Simulation summary

At the r2SCAN+U+rVV10 shifted to the HSE06 gap level, the gallium vanadium chloride GaV₂Cl₆ (C2/m) shows a refractive index at long wavelengths of 2.16, an electronic permittivity of 4.67, a refractive index at 589 nm of 2.73, a birefringence at long wavelengths of 0.467, a birefringence at 589 nm of 1.126 and an onset of direct absorption at 1 per μm of 1.76 eV.
At the r2SCAN+rVV10 shifted to the HSE06 gap level, ScBr4 (C2/m) shows a refractive index at long wavelengths of 1.84, an electronic permittivity of 3.40, a refractive index at 589 nm of 1.90, a birefringence at long wavelengths of 0.135, a birefringence at 589 nm of 0.152 and a Abbe number of 19.
According to r2SCAN shifted to the HSE06 gap + spin-orbit coupling, NaLiPbBr4 (Imma) has a refractive index at long wavelengths of 1.97, an electronic permittivity of 3.86, a refractive index at 589 nm of 2.05, a birefringence at long wavelengths of 0.026, a birefringence at 589 nm of 0.034 and a Abbe number of 14.
According to r2SCAN shifted to the HSE06 gap + spin-orbit coupling, the potassium gold zirconium telluride KAuZrTe₃ (P2₁/m) has a refractive index at long wavelengths of 3.34, an electronic permittivity of 11.2, a refractive index at 589 nm of 3.57, a birefringence at long wavelengths of 0.680, a birefringence at 589 nm of 0.680 and an onset of direct absorption at 1 per μm of 0.65 eV.
At the r2SCAN+rVV10 shifted to the HSE06 gap level, Mg4MnSe5 (Cm) shows a refractive index at long wavelengths of 2.13, an electronic permittivity of 4.54, a refractive index at 589 nm of 2.22, a birefringence at long wavelengths of 0.016, a birefringence at 589 nm of 0.024 and a Abbe number of 17.
According to r2SCAN shifted to the HSE06 gap, SiO₂ (C2/m) has a refractive index at long wavelengths of 1.38, an electronic permittivity of 1.90, a refractive index at 589 nm of 1.38, a birefringence at long wavelengths of 0.001, a birefringence at 589 nm of 0.001 and a Abbe number of 87. As measured, SiO2 (phase not stated) has a refractive index of 1.55 (average index). As measured, SiO2 (quartz, P3121) has a size of the birefringence of 0.00906 (single crystal, at 632.8 nm). As measured, SiO2 (α-quartz, P3121) has an electronic permittivity of 2.4.
At the r2SCAN shifted to the HSE06 gap level, Sc₂(HPO₃)₃ (P6₃/m) shows a refractive index at long wavelengths of 1.59, an electronic permittivity of 2.53, a refractive index at 589 nm of 1.61, a birefringence at long wavelengths of 0.028, a birefringence at 589 nm of 0.028 and a Abbe number of 56.
According to r2SCAN+rVV10 shifted to the HSE06 gap, the cesium sodium gallium chloride Cs₂NaGaCl₆ (P3̄m1) has a refractive index at long wavelengths of 1.70, an electronic permittivity of 2.90, a refractive index at 589 nm of 1.73, a birefringence at long wavelengths of 0.008, a birefringence at 589 nm of 0.009 and a Abbe number of 43.
According to r2SCAN shifted to the HSE06 gap, the lithium cerium selenide Li₃CeSe₃ (R3̄) has a refractive index at long wavelengths of 2.00, an electronic permittivity of 4.01, a refractive index at 589 nm of 2.05, a birefringence at long wavelengths of 0.017, a birefringence at 589 nm of 0.018 and a Abbe number of 30.
According to r2SCAN+U shifted to the HSE06 gap, TlFe(CO₃)₂ (R3̄) has a refractive index at long wavelengths of 1.91, an electronic permittivity of 3.64, a refractive index at 589 nm of 1.98, a birefringence at long wavelengths of 0.201, a birefringence at 589 nm of 0.226 and a Abbe number of 14.
According to r2SCAN shifted to the HSE06 gap, the lithium thallium palladium oxide Li₃Tl₃PdO₈ (R3̄m) has a refractive index at long wavelengths of 2.32, an electronic permittivity of 5.37, a refractive index at 589 nm of 2.46, a birefringence at long wavelengths of 0.189, a birefringence at 589 nm of 0.215 and an onset of direct absorption at 1 per μm of 3.14 eV.
At the r2SCAN+U shifted to the HSE06 gap level, VOF2 (Cc) shows a refractive index at long wavelengths of 1.78, an electronic permittivity of 3.17, a refractive index at 589 nm of 1.81, a birefringence at long wavelengths of 0.464, a birefringence at 589 nm of 0.501 and a Abbe number of 31.